First-principles data

r2SCAN+rVV10 with HSE06 band edges gives Br substituting for Te in GeNb2Te4 (P2_1/c) (lattice site 4e (0.37, 0.74, 0.12), growth environment where the defect forms most readily) a defect formation energy at the valence band maximum (q = +1) of 0.93 eV and a defect formation energy at the valence band maximum (q = 0) of 1.06 eV.